Calculated properties

[r2SCAN] interstitial O near the interface of SiO2 on Si(110), 4.8 Å into the amorphous SiO2 from interface 1, bonded to 2 Si at charge 0, bonded to 2 Si at charge -2 (remark: one site in one model; a metastable level in HSE06; the defect moves or rebonds away from this site; its depth differs with its charge; the same calculation in HSE06 missed its lab check): ε(0/-1) − E_VBM, Si = 0.31 eV